Crystal; Symmetry; System; Method; Remark; Result
Pd3Te4; C2/m; -; optB88-vdW; -; density of states within about 0.4 eV of the Fermi level 0.443 states/eV per atom
Ga2NiSc6; P-62m; neutral gallium on the scandium site (13-fold site), calculated in a cell of 27 atoms; DFT (PBEsol); -; "density of states within about 0.4 eV of the Fermi level 1.194 states/eV per atom; spin polarisation near the Fermi level 3.67 %; largest spin moment on one atom 0.155 μB"
ZnAg3Sc2Mg2; P-4m2; cadmium on the magnesium site, Cd doping level: 25%; DFT-LDA; -; density of states within about 0.4 eV of the Fermi level 0.585 states/eV per atom
L1₁-ordered CuPt; -; -; DFT (PBEsol); -; density of states within about 0.4 eV of the Fermi level 0.544 states/eV per atom
Al5Co; I4/mcm; -; MS1; -; density of states within about 0.4 eV of the Fermi level 0.316 states/eV per atom
Zn4Cu2Mg; I4/mmm; gallium on the magnesium site, sublattice concentration 1/4; r²SCAN+rVV10; -; density of states within about 0.4 eV of the Fermi level 0.295 states/eV per atom
Sn6Ir2CuRh3Ba3; F222; -; SG4; -; density of states within about 0.4 eV of the Fermi level 0.556 states/eV per atom
V4SiSb2; C2/c; germanium on the silicon site, sublattice concentration 1/4; DFT (PBEsol); -; density of states within about 0.4 eV of the Fermi level 0.851 states/eV per atom
LaPrAg2O5; Cm; -; DFT (PBEsol); -; "density of states within about 0.4 eV of the Fermi level 0.671 states/eV per atom; spin polarisation near the Fermi level 82.71 %; largest spin moment on one atom 1.371 μB"
Ni2RhTa; Amm2; neutral vacant rhodium site, calculated in a cell of 32 atoms; DFT-LDA; -; density of states within about 0.4 eV of the Fermi level 0.512 states/eV per atom
Cu7Ni2; P-31m; -; r2SCAN meta-GGA; -; density of states within about 0.4 eV of the Fermi level 0.543 states/eV per atom
BiPtSb; P213; neutral bismuth on the platinum site, calculated in a cell of 24 atoms; TM; -; density of states within about 0.4 eV of the Fermi level 0.402 states/eV per atom
MnMoV2; P4/mmm; rhenium on the manganese site, sublattice concentration 1/8; SOGGA; -; density of states within about 0.4 eV of the Fermi level 0.626 states/eV per atom
Ni5V4; I4/mmm; -; HISS; -; density of states within about 0.4 eV of the Fermi level 0.687 states/eV per atom
Al5AgCoRu3; Cm; neutral vacant ruthenium site (next to 1 Ag, 7 Al, 2 Co and 4 Ru), calculated in a cell of 30 atoms; HSE06 hybrid DFT; -; "density of states within about 0.4 eV of the Fermi level 0.246 states/eV per atom; spin polarisation near the Fermi level -2.17 %; net spin moment of the cell 8.19 μB; largest spin moment on one atom 2.465 μB"
Sn4CuAg2Co; P2/m; neutral cobalt on the tin site (6-fold site), calculated in a cell of 32 atoms; r2SCAN meta-GGA; -; "density of states within about 0.4 eV of the Fermi level 0.467 states/eV per atom; spin polarisation near the Fermi level -15.41 %; net spin moment of the cell 5.348 μB; largest spin moment on one atom 2.086 μB"
PtRh2Ir; P4/mmm; gold on the rhodium site, sublattice concentration 1/16; r²SCAN+rVV10; -; density of states within about 0.4 eV of the Fermi level 1.159 states/eV per atom
Pb3Sr; Pm-3m; -; OFR2; -; density of states within about 0.4 eV of the Fermi level 0.439 states/eV per atom
MoTi3C4; R-3m; -; r2SCAN meta-GGA; -; density of states within about 0.4 eV of the Fermi level 0.278 states/eV per atom
Ti8AlC4; C2/m; neutral H interstitial, 26-atom cell; TM; -; density of states within about 0.4 eV of the Fermi level 0.549 states/eV per atom
MgZr3N; Cmcm; neutral Zr vacancy (15-fold site), 30-atom cell; r2SCAN meta-GGA; -; density of states within about 0.4 eV of the Fermi level 0.652 states/eV per atom
Zr3N2; R-3c; -; rSCAN; -; density of states within about 0.4 eV of the Fermi level 0.473 states/eV per atom
NbSc3O; Pm-3m; neutral vacant oxygen site, calculated in a cell of 40 atoms; HSE06 hybrid DFT; -; density of states within about 0.4 eV of the Fermi level 0.801 states/eV per atom
W3VSe8; Pmm2; -; DFT-LDA; -; density of states within about 0.4 eV of the Fermi level 0.327 states/eV per atom
AlZr5Sb3; P63/mcm; -; HSE06 hybrid DFT; -; density of states within about 0.4 eV of the Fermi level 0.366 states/eV per atom
Hf4Ti3C3N4; R3m; B substituting for C (site 3 of 3), 16.7% B; r²SCAN+SOC; -; density of states within about 0.4 eV of the Fermi level 0.297 states/eV per atom
TaNbW4Mo10; P4/mmm; -; HSE06 hybrid DFT; -; "density of states within about 0.4 eV of the Fermi level 0.372 states/eV per atom; energy of mixing from NbW2Mo5 and TaW2Mo5 in the I4/mmm structure -0.146 meV/atom"
Ca2Pd3AuAl4; P-4m2; Zr substituting for Ca, 1 in 8; TM; -; density of states within about 0.4 eV of the Fermi level 0.532 states/eV per atom
L12 CrNi3; Pm-3m; -; HSE06 hybrid DFT; doubtful: the run may have ended in a false, metastable or unconverged electronic or spin state; "density of states within about 0.4 eV of the Fermi level 0.630 states/eV per atom; spin polarisation near the Fermi level 12.85 %; largest spin moment on one atom 3.216 μB"
Pt4S2Se3Te3; Cm; -; DFT-LDA; -; density of states within about 0.4 eV of the Fermi level 0.349 states/eV per atom
Cu2GeS3; Imm2; magnesium on the copper site, sublattice concentration 1/10; vdW-DF2; -; density of states within about 0.4 eV of the Fermi level 0.147 states/eV per atom
Ti2Pt3Zn2; R-3m; -; DFT (PBEsol); -; density of states within about 0.4 eV of the Fermi level 0.563 states/eV per atom